## Na2CdSnS4 in I-4
r²SCAN+rVV10 results
K<sub>0</sub>: 27 GPa